DFT results

Q: What does DFT (r2SCAN) give for an interstitial O atom in Al3Ni [Pnma] (remark: not checked against measurements)?
A: The ΔEf relative to the most stable O site (Al-rich limit set by E_f = 0 for a native defect) is 0.93 eV, the ΔEf relative to the most stable O site (Ni-rich limit set by E_f = 0 for a native defect) is 0.00 eV and the ΔEf relative to the most stable O site (midpoint chemical potentials) is 0.00 eV.

Q: What does harmonic transition-state theory on rev-vdW-DF2 give for CH3NCH2* → CH3NCH* + H* on Ir(111) (remark: this method missed its lab check on barriers)?
A: The log10(k1/s⁻¹), forward step, T = 200 °C is 7.7, the log10(k1/s⁻¹), forward step, T = 300 °C is 8.8, the log10(k1/s⁻¹), forward step, T = 400 °C is 9.5, the log10(k_rev/s⁻¹) at 300 °C, per site at unit coverages is 4.6 and the reactive sticking coefficient at 300 °C (log10) is 0.0.

Task: estimate the harmonic transition-state theory on r2SCAN+rVV10//rev-vdW-DF2 result for the reaction SiH3I* → SiH3* + I* on Si-terminated CoSi2(111) (remark: the same calculation in rev-vdW-DF2 missed its lab check on barriers).
Answer: log10(k1/s⁻¹), forward step, T = 200 °C 6.5, log10(k1/s⁻¹), forward step, T = 300 °C 7.4, log10(k1/s⁻¹), forward step, T = 400 °C 8.1, log10(k_rev/s⁻¹) at 300 °C, per site at unit coverages -5.0 and reactive sticking coefficient at 300 °C (log10) -5.0

Q: What does B2GP-PLYP-D3(BJ)//ωB97X-D3(BJ) give for the gas-phase EI fragmentation pathway LaHCl2 + e⁻ → LaHCl + Cl⁺ + 2e⁻ (remark: not checked against measurements)?
A: The thermodynamic energy threshold E_thr at 0 K is 18.17 eV.

Q: What does optB88-vdW//rev-vdW-DF2 give for the reaction WH2(Cp)* → WH2* + (Cp)* on W(110) (remark: this method puts whole depositions too far uphill)?
A: The ΔE_rxn (species adsorbed separately) is 0.16 eV.

Task: estimate the harmonic transition-state theory on RPBE//rev-vdW-DF2 result for loss of one Cl atom from adsorbed RuCl2(CO)2 to the surface, forming RuCl(CO)2* and Cl*, on Al-terminated RuAl(100) (remark: the barrier may be too low, as DFT didn't follow the whole path).
Answer: log10(k1/s⁻¹), forward step, T = 200 °C 13.0, log10(k1/s⁻¹), forward step, T = 300 °C 13.1, log10(k1/s⁻¹), forward step, T = 400 °C 13.1 and log10(k_rev/s⁻¹) at 300 °C, per site at unit coverages 1.5

Task: estimate the r2SCAN+rVV10 result for (1-ethyl-1,4-cyclohexadiene)(ethylbenzene)ruthenium adsorbed on a full inhibitor layer of acetic acid (bound by AcOH + NH2* → C2H3O2* + NH3; 4.3 per nm²), less one molecule per cell, on a-Si3N4 with 4.3 NH2/nm² and 4.3 NH/nm² (surface cell area 1.16 nm²) (remark: crowded by its periodic images; one patch of a glass that a learned potential made; the slab has a lower form).
Answer: d(H_mol···O_inh), shortest 2.22 Å, z(Ru, precursor) − z(top heavy atom, undisturbed layer) 1.3 Å and Bader charge of the adsorbate 0.02 e

Q: What does B2GP-PLYP-D3(BJ)//ωB97X-D3(BJ) give for the gas-phase dissociation BCl2(dmp) → BCl2 + dmp (dmp: 3-dimethylaminopropyl) (remark: not checked against measurements)?
A: The D_0 is 5.35 eV.

Task: estimate the r2SCAN+rVV10//rev-vdW-DF2 result for the reaction C2H5* → CH3CH* + H* on Si-terminated C54-TiSi2(111) (remark: not checked against measurements).
Answer: ΔE_rxn (species adsorbed separately) 0.42 eV

Task: estimate the LAK + defect scattering theory result for a P substitutional on Si in RhSi [Pnma] (remark: not checked against measurements; only the initial slope, as a whole at.% may add far less; may not be converged with the cell's size).
Answer: orientationally averaged specific residual resistivity (dilute limit) 22.0 μΩ cm per at.%

Q: What does r2SCAN+rVV10 give for the reaction [C6H6N]* + Hf(MeCp)2Me2 → Me* + [C6H6N]Hf(MeCp)2Me (Hf(MeCp)2Me2 = dimethylbis(methylcyclopentadienyl)hafnium) at a full inhibitor layer of aniline (bound by aniline + OH* → C6H6N* + H2O; 4.2 per nm²), less one molecule per cell, on amorphous HfO2 film surface with an areal OH density of 6.7/nm² (surface cell area 1.19 nm²) (remark: not checked against measurements; from a constrained structure, not a true saddle; one patch of a glass that a learned potential made)?
A: The TS energy relative to separated reactants is 1.00 eV and the activation barrier from the adsorbed state is 1.84 eV.

Q: What does PBE0-D3(BJ) give for the gas-phase reaction InCl2(NHiPr) → InCl2(NH2) + propene (remark: not checked against measurements)?
A: The heat of reaction at 298 K (ΔH, negative if exothermic) is 77.2 kJ mol⁻¹ and the ΔS(298 K, 1 bar) for the reaction is 180 J/(mol K).

Task: estimate the DFT (PBEsol) result for In-doped layered hexagonal Ga0.75Sc0.25N (8.33% of cation sites, layers held flat) (cell and ions relaxed to zero stress, single Ga32Sc12In4N48 SQS cell) (remark: not checked against measurements).
Answer: relative energy with respect to the wurtzite phase 241.8 meV per formula unit

Task: estimate the r2SCAN-D4//ωB97X-D3(BJ) result for the gas-phase dissociation Co(CO)2(NO)(CNMe) → Co(CO)2(NO) + CNMe (CNMe: methyl isocyanide) (remark: not checked against measurements).
Answer: D_0 2.00 eV

Q: What does HSE06 on r2SCAN+rVV10 geometries give for the 180° domain wall on the (11-20) plane in wurtzite MgTe (armchair inversion domain boundary, -3% biaxial strain perpendicular to the c axis) (remark: not checked against measurements)?
A: The EDW is 95.3 mJ/m² and the activation energy per unit area for moving the entire domain wall one step is 103.9 mJ/m².

Task: estimate the DFT (r2SCAN) result for Pb solute at the Σ9(221)[1-10] STGB in fcc Cu (solute replacing Cu at 3.4 Å from the GB plane, coverage of 1 atom per 0.77 nm²) (remark: this method missed its lab check).
Answer: energy of the segregated solute minus that of the solute on a substitutional site in bulk Cu -0.10 eV

Q: What does r2SCAN+rVV10 give for the band of the Ge-H stretch of GeH bonded to Ge and two Si (one mode per cell) at the reacting site before the step Si-H* + HfCl4 → Si-HfCl3* + HCl on Si0.5Ge0.5(100)-(2×1) at 1 ML H coverage (one H on each dimer atom) (1.2 nm² surface cell) (remark: one random arrangement of the alloy)?
A: The wave number (harmonic) is 2066 cm-1, the Morse estimate of the anharmonic vibrational wave number is 1985 cm-1 and the harmonic frequency ω of the deuterated analog (D for H) is 1470 cm-1.

Task: estimate the scalar-relativistic PBE0 result for an isolated pair of neutral Zr atoms (lowest electronic state found, relative to the separate atoms) (remark: not checked against measurements).
Answer: interaction energy ΔE_int at 0.3 Å 9819.8 eV, interaction energy ΔE_int at 0.4 Å 4665.8 eV, interaction energy ΔE_int at 0.45 Å 3342.1 eV, interaction energy ΔE_int at 0.5 Å 2383.9 eV, interaction energy ΔE_int at 0.6 Å 1311.6 eV and interaction energy ΔE_int at 0.7 Å 786.5 eV

Task: estimate the PW6B95-D3(BJ)//ωB97X-D3(BJ) result for the gas-phase ligand exchange SiH3N(CH3)2 + Al(CH3)3 → SiH3CH3 + Al(N(CH3)2)(CH3)2 (remark: not checked against measurements).
Answer: enthalpic barrier at 298 K from infinitely separated reactants along the singlet reaction path 0.9 kJ mol⁻¹

Q: What does DFT (r2SCAN) give for Pt on Ge's site in diamond-cubic Ge [Fd-3m] (net spin 1 μB at charge -1 and 0 μB at charge -2) (remark: the spin is unsure; one charge would lose its carrier to a band; such barriers missed their lab check, and real ones can be far lower)?
A: The classical barrier to electron trapping by the defect in charge state -1, from configuration-coordinate curves is 0.16 eV, the Marcus barrier height for electron trapping at the defect with charge -1 is 0.14 eV and the Marcus barrier for hole capture in charge state -2 is 1.25 eV.

Q: What does r2SCAN+rVV10//rev-vdW-DF2 give for CHCHCH2O_ads on cobalt (0001) (remark: the same calculation in rev-vdW-DF2 missed its lab check)?
A: The reaction energy to form it from the gases CH4, H2O and H2 is 3.34 eV.

Task: estimate the rev-vdW-DF2//r2SCAN+rVV10 result for the reaction MoCl5 → MoCl4* + Cl* at a full inhibitor layer of benzotriazole (bound by benzotriazole + OH* → C6H4N3* + H2O; 3.6 per nm²) on amorphous Al2O3 film surface with an areal OH density of 7.2/nm² (surface cell area 1.11 nm²) (remark: not checked against measurements; a structure isn't fully relaxed; one patch of a glass that a learned potential made; the slab has a lower form; the top may be a constrained point on the way into the layer).
Answer: TS energy relative to separated reactants 2.99 eV and shift of the transition-state energy by the inhibitor, inhibited less uninhibited surface, each at its best site 4.41 eV

Task: estimate the PBEsol + defect scattering theory result for a Cl substitutional on Al in Ru2Al3 [I4/mmm] (Al 4e site) (remark: not checked against measurements).
Answer: orientationally averaged specific residual resistivity (dilute limit) 26.0 μΩ cm per at.%

Q: What does DD-RSH-CAM give for an interstitial N atom in zinc-blende GaAs [F-43m]?
A: The nearest-neighbour distance dNN of N (neighbour: As), charge +1 is 1.75 Å, the nearest-neighbour distance dNN of N (neighbour: As), charge 0 is 1.78 Å and the nearest-neighbour distance dNN of N (neighbour: As), charge -1 is 1.82 Å.

Task: estimate the ωB97M-V//PBE0-D3(BJ) result for the gas-phase reaction SiH3CH2CHCH2 → CH3CHCH2 + SiH2 (remark: not checked against measurements).
Answer: ΔH_rxn at 298 K 220.4 kJ mol⁻¹

Q: What does ωB97M-V/SMD//B3LYP-D4 give for the HF-aided breaking of the Si-Cl bond of SiCl3-Cl by H2O under aqueous conditions (explicit solvation by 3 further H2O, 1 mol dm⁻³ etchant, associative mechanism as an alternative to the lowest route found) (remark: this method missed its lab check)?
A: The effective activation Gibbs energy at 25 °C (maximum rise above the lowest preceding minimum, reactants included) is 57.6 kJ mol⁻¹.

Q: What does ωB97M-V/SMD//B3LYP-D4 give for the aqueous AlF2(H2O)-OAl(OH)2(H2O) + H3PO4 reaction (Al–O cleavage, Al2O3 cluster model) (plus 3 explicit H2O, etchant conc. 1 M, route beginning with attachment of the incoming group to the metal) (remark: this method missed its lab check; includes the metal's uptake of water; the metal may hold too few waters; forms with a further bridge, which can be much lower, were left out)?
A: The G_rel of the reactant complex (RC) at 25 °C, with the infinitely separated reactants set to zero is -11.1 kJ mol⁻¹, the ΔG_TS1 relative to the sum of the isolated reactants (Al–O bond making, T = 25 °C) is 0.4 kJ mol⁻¹, the Gibbs free energy of the intermediate (bond intact, new non-water ligand on the metal) relative to the separated reactants at 25 °C is -44.7 kJ mol⁻¹, the ΔG_TS2 relative to the free reactants (Al-O breaking, T = 25 °C) is -9.4 kJ mol⁻¹ and the ΔG of the product complex vs. separated reactants (25 °C) is -30.1 kJ mol⁻¹.

Task: estimate the DFT (LDA) result for polar orthorhombic (Pca21) Hf0.5Zr0.5O2 with Y on 12.5% of the cation sites and Ta on 12.5% of the cation sites (stress-free, one quasi-random Hf12Zr12Y4Ta4O64 cell, single domain, axis 1 the long one and 3 along the polarization as counted from fluorite) (remark: not checked against measurements).
Answer: elastic stiffness coefficient c11 (Voigt notation) 390 GPa, elastic stiffness coefficient c22 (Voigt notation) 391 GPa, elastic stiffness coefficient c33 (Voigt notation) 366 GPa, elastic stiffness coefficient c23 (Voigt notation) 133 GPa, elastic stiffness coefficient c13 (Voigt notation) 125 GPa and elastic stiffness coefficient c12 (Voigt notation) 162 GPa

Task: estimate the rev-vdW-DF2 result for CH3CH(CH3)NCHCNC(CH2)CH3_ads on nickel (111) (remark: this method missed its lab check).
Answer: reaction energy to form it from the gases CH4, NH3 and H2 6.91 eV

Q: What does PBE0-D3(BJ)/SMD//B3LYP-D4 give for the aqueous cleavage of the Si-O bond of Si(OH)2(O⁻)-OSiH3 (a cluster model of SiO2 in an alkali) by HF2⁻ (3 further explicit waters, etchant at 1 mol/L, associative path) (remark: this method missed its lab check; continuum solvation is poor at so high a charge)?
A: The G_rel of the reactant complex (RC) at 25 °C, with the infinitely separated reactants set to zero is -36.9 kJ mol⁻¹, the ΔG_TS1 relative to the sum of the isolated reactants (Si–F bond making, T = 25 °C) is 11.1 kJ mol⁻¹, the Gibbs free energy change for forming the intermediate adduct from the separated reactants at 25 °C is -4.4 kJ mol⁻¹, the ΔG_TS2 relative to the free reactants (Si-O breaking, T = 25 °C) is 27.0 kJ mol⁻¹ and the ΔG of the product complex vs. separated reactants (25 °C) is -23.5 kJ mol⁻¹.

Task: estimate the rev-vdW-DF2 result for the cross-layer V_Se–N_Se complex in freestanding single-layer 2H-WSe2.
Answer: q at EF = E_VBM + Eg/2 0.00 e

Task: estimate the r2SCAN-D4//ωB97X-D3(BJ) result for the gas-phase ion-pair formation e⁻ + Cu(NH3) → Cu⁻ + NH3⁺ + e⁻ (remark: not checked against measurements).
Answer: thermodynamic energy threshold E_thr at 0 K 9.41 eV